r2SCAN run on sodium barium copper oxide Na2BaCu4O8 (No. 71) finished: compression modulus = 61 GPa
r²SCAN+rVV10 run on RbW2O6F (No. 5), (001)-oriented surface finished: specific surface energy = 0.25 J m-2
HSE06 run on magnesium cadmium fluoride Mg2CdF6 (No. 60) finished: calculated minimum direct band gap = 6.94 eV
r2SCAN run on tantalum molybdenum silicide TaMo4Si (No. 131), (213)-oriented surface finished: WF = 4.22 eV
r²SCAN+rVV10 run on silver mercury tin sulfide Ag2HgSnS4 (No. 82), (101)-oriented surface finished: specific surface energy = 0.43 J m-2
r²SCAN+rVV10 run on sodium barium iridium boride Na3Ba2Ir6B6 (No. 139) finished: density = 8.12 g/cm^3, formation energy with respect to competing phases = 42 meV per atom, cohesive energy per atom = 5.78 eV atom⁻¹, DOS at the Fermi level = 0.24 per eV per atom
r2SCAN run on Sc6MoO12 (R-3) finished: net magnetic moment μ = 0.00 μB per atom
r2SCAN run on BaLu2O4 (Pnma) finished: me* = 0.61 m₀
r2SCAN run on intermetallic MnFeCo2Al4 (No. 166) finished: net magnetic moment μ = 0.03 μB per atom
r2SCAN run on intermetallic Mo2Zn3Ga (No. 213) finished: volume = 13.8 Å³/atom
r²SCAN+rVV10 run on Sc2Ge2S5 (No. 164) finished: modulus of elasticity in shear = 26 GPa, Young's modulus E = 67 GPa
r²SCAN+rVV10 run on thulium tin sulfide Tm2SnS4 (No. 227) (remark: 4f moments left out) finished: net magnetic moment μ = 0.00 μB per atom
r²SCAN+rVV10 run on silver tin telluride Ag2SnTe3 (No. 44), (112)-oriented surface finished: specific surface energy = 0.38 J m-2
r²SCAN+rVV10 run on Li2Mg5In2O9 (C2/m) finished: compression modulus = 149 GPa
PBEsol run on magnesium scandium oxide Mg3Sc4O9 (No. 12) finished: volume = 10.6 Å³/atom
r2SCAN run on tantalum tungsten carbide Ta2WC3 (No. 166) finished: density = 14.51 g/cm^3, formation energy with respect to competing phases = 154 meV per atom, cohesive energy per atom = 8.15 eV atom⁻¹, DOS at the Fermi level = 0.22 per eV per atom
r²SCAN+rVV10 run on LiNbSeS (No. 186), (10-12)-oriented surface (remark: may be polar) finished: specific surface energy = 1.39 J m-2
r2SCAN run on thallium platinum selenide TlPt2Se3 (No. 164), (0001)-oriented surface finished: specific surface energy = 0.09 J m-2
HSE06 run on Sr7Sn23Sb2O32 (No. 1) finished: calculated fundamental gap including spin–orbit effects = 1.20 eV, density = 5.61 g/cm^3, formation energy with respect to competing phases = 120 meV per atom
r2SCAN run on Nd2Ge2O7 (No. 227), (331)-oriented surface (remark: may be polar) finished: specific surface energy = 1.26 J m-2
r2SCAN run on intermetallic Co3Ni4ZnGa4 (No. 51) (remark: the magnetic order is undecided) finished: largest site-resolved magnetic moment = 2.15 μB, saturation magnetisation μ_0M_s = 0.43 T, absolute spin polarisation at the Fermi level = 33 %, FM stabilisation energy against the most favourable competing order = 0.0 meV per magnetic atom
r2SCAN run on rubidium sodium copper oxide RbNaCu2O4 (No. 62) finished: E_form = -1.11 eV atom⁻¹
r²SCAN+rVV10 run on Ge3Se2S (P3m1) finished: density = 5.11 g/cm^3, formation energy with respect to competing phases = 73 meV per atom, cohesive energy per atom = 3.63 eV atom⁻¹
r2SCAN run on GaF3 (R-3c) (remark: or more) finished: closest approach in energy of the next band to the lowest conduction band in the vicinity of the CBM = 5.00 eV, vertical energy gap from the conduction band edge to the next band up = 5.00 eV